According to PET-OMat-S (machine-learned potential), MoCu2 in I4/mmm has a Hill shear modulus of 54.92 GPa, a Hill Young's modulus EH of 148.8 GPa, an elastic constant C11 of 269.1 GPa, an elastic constant C12 of 120.0 GPa, an elastic constant C13 of 149.0 GPa and an elastic constant C33 of 180.3 GPa.
According to PBEsol, MoNi3 in Pm-3n has a Hill shear modulus of 41.96 GPa, a Hill Young's modulus EH of 119.3 GPa, an elastic constant C11 of 474.3 GPa, an elastic constant C12 of 141.8 GPa, an elastic constant C44 of 7.86 GPa and a ν_VRH of 0.421.